crystal & symmetry & system & functional & remark & result \\
\hline
Ag2ZnSnS3Te & P1, no. 1 & - & r²SCAN & - & a 5.657 angstrom; lattice constant b 5.658 angstrom; unit cell dimension c 7.348 angstrom \\
CrRu5Si4 & P4/mmm, no. 123 & neutral vacancy on the chromium sublattice (V(Cr)), 40-atom cell & r²SCAN & not the ground state & mean outward relaxation of the nearest neighbours around the defect -0.032 angstrom; largest displacement of a host atom 0.145 angstrom \\
RuIr2NiAl4 & P4mm & - & r²SCAN & - & cell volume per atom 13.0 A^3/atom \\
SrAl12 & C2/m & Ga substituting for Al (site 3 of 3), 1 in 24 & BEEF-vdW & doubtful: it includes the strain energy of another functional's geometry & substitution energy -0.01 eV \\
Ag6InSb & P4/mmm, no. 123 & gold substituting for silver (Au(Ag)) (next to 8 Ag, 2 In and 2 Sb), 1 in 24 & r²SCAN & - & density of states N(E) averaged over approximately E_F ± 0.4 eV 0.259 states/eV per atom \\
Hf4CN3 & P-3m1 & (11-20) surface, 7.9 Å film & r²SCAN+D3(BJ)-ATM & - & workfunction 3.91 eV \\
GaTaO4 & C2/m, no. 12 & - & r²SCAN & doubtful & direction-averaged hole mass m_h (harmonic mean) 5.206 mₑ \\
thortveitite-type Mn2As2O7(110) surface & - & 15.7 Å film & HSE06 & not the ground state; doubtful: the result may have an error that comes from the set-up or the analysis & maximum atom-resolved spin moment 4.467 μB \\
MgIrGe & P4/nmm, no. 129 & - & PBEsol & - & density of states N(E) averaged over approximately E_F ± 0.4 eV 0.379 states/eV per atom \\
CsRbTe3 & Cmc2_1, no. 36 & - & LDA & doubtful: it includes the strain energy of another functional's geometry & formation energy per atom -0.71 eV atom⁻¹ \\
ordered In0.75Ga0.25Sb & I-42m, no. 121 & boron substituting for gallium (B(Ga)), 1 in 4 & HISS & - & theoretical max. energy gap near E_F 0.789 eV; theoretical HOMO-LUMO energy gap ΔE_HL 0.789 eV \\
Ca5Pd2 & C2/c & (001) surface, 7.6 Å film & r²SCAN & - & γ_surf 0.73 J/m² \\
Hf5MoRu4 & P4/mmm & (101) surface, 6.3 Å film & r²SCAN & - & γ_surf 2.89 J/m² \\
Mg2Si3O8 & C2/m, no. 12 & - & HISS & - & electron effective mass 0.43 mₑ \\
ordered BaMg1.5Zn0.5 & R-3m, no. 166 & indium substituting for magnesium (In(Mg)), 1 in 12 & r²SCAN & - & a 6.389 angstrom; unit cell dimension c 15.98 angstrom; mean dopant–neighbour distance over the 6 closest atoms 3.194 angstrom; change in cell volume per atom -0.974 % \\
TiTaNb2N4(110) surface & P4mm, no. 99 & 6.5 Å film & PBEsol & - & γ_surf 1.60 J/m² \\
MgCd3Te4 & Amm2 & Bi substituting for Cd (site 1 of 2), 8.33% Bi & r²SCAN+D4 & - & total spin magnetic moment of the cell 1 μB; maximum atom-resolved spin moment 0.360 μB \\
WPd2Ag & P4/mmm, no. 123 & - & EAM (force field) & - & bulk elastic modulus 127 GPa \\
RhBi4 & P4/nbm, no. 125 & - & r²SCAN & - & density of states N(E) averaged over approximately E_F ± 0.2 eV 0.527 states/eV per atom \\
ordered W0.5Mo1.5N & P-4m2, no. 115 & neutral vacancy on the nitrogen sublattice (V(N)) (next to 2 Mo and 4 W), 24-atom cell, from the pure elements & PET-OMAD-S (machine-learned potential) & - & formation enthalpy 0.72 eV \\
MgScAu2 & Fm-3m, no. 225 & neutral vacancy on the magnesium sublattice (V(Mg)), 64-atom cell, from the pure elements & HSE06 & doubtful: it includes the strain energy of another functional's geometry & formation enthalpy 2.02 eV \\
In2Ga5P3Sb4 & R3m, no. 160 & - & PBEsol & - & G_VRH 32.18 GPa; isotropic Young's modulus in the Voigt–Reuss–Hill (VRH) scheme 81.53 GPa; C11 106.2 GPa; C12 38.44 GPa; C13 29.50 GPa \\
Ta4PdIr11 & Amm2, no. 38 & close pair & r²SCAN & - & density of states N(E) averaged over approximately E_F ± 0.4 eV 0.369 states/eV per atom \\
Li4BaAs2 & R-3m & - & HISS & - & theoretical VBM–CBM gap 1.48 eV \\
Pd2Si & P31m, no. 157 & tin substituting for silicon (Sn(Si)) (site 2 of 2), 1 in 9 & MS1 & - & substitution energy 0.34 eV \\
CdHg2Se3 & Cmc21 & - & LAK & doubtful: so small a gap may close between the k-points & theoretical VBM–CBM gap 0.06 eV \\
MgPd3In3 & R-3m & Pb substituting for In, 1 in 12 & TM & doubtful: it includes the strain energy of another functional's geometry & substitution energy 0.81 eV \\
CsRbGeCl3Br & Amm2, no. 38 & - & r²SCAN & doubtful & electron effective mass 0.26 mₑ \\
TaNi2Te3 & P2_1/m, no. 11 & two-dimensional structure, 2 layers & r²SCAN+D3(BJ) & - & cleavage energy 0.48 J/m² \\
In3B2P2As3 & Cm, no. 8 & silicon substituting for arsenic (Si(As)) (next to 1 B), 1 in 9 & BLYP & doubtful: it includes the strain energy of another functional's geometry & substitution energy 0.81 eV \\
AgAu5Cu & Imm2, no. 44 & - & EAM (force field) & - & G_VRH 32.92 GPa; isotropic Young's modulus in the Voigt–Reuss–Hill (VRH) scheme 92.15 GPa; max. Γ phonon freq. (computed cell) 156.7 cm⁻¹; VRH Poisson's ratio 0.400; longitudinal wave velocity of the polycrystalline aggregate 3.411 km/s; isotropic aggregate V_S 1.395 km/s \\
Ti4FeRh & P4/mmm & - & PET-OMat-S (machine-learned potential) & - & cell volume per atom 14.8 A^3/atom \\